{"compound": "TiHf2ZrO8", "space_group": "C222", "method": "LDA+U", "remark": "doubtful: it includes the strain energy of another functional's geometry", "alloy formation enthalpy from the C222 parent compounds ZrTi3O8 and ZrHf3O8 [meV per atom]": 8.684}